DFT results

When a C atom (in C4H12N2Sb; bonded to 3 H and N; one of 4 alike) of the adsorbed product of the step O-H* + Sb(NMe2)3 → O-Sb(NMe2)2* + HNMe2 on (101) face of alpha-cristobalite SiO2 carrying 4.9 hydroxyls per square nanometre as single silanols (surface concentration Γ = 0.61 nm⁻²) is calculated with HSE06 ΔSCF on r2SCAN+rVV10 geometries (remark: its lab check passed, but had no case like this; the product may have lower forms; less sure, as electrons probably drifted into a level that the hole pulls down), the core-level C 1s binding energy (from the vacuum level of the adsorbate-free surface, calibrated to one measured line) is 291.06 eV.